Calculated properties

At the GLLB-SC level, GeBi$_{3}$SbSe$_{7}$ in P3m1, No. 156 shows an effective mass of electrons of 0.17 m_e.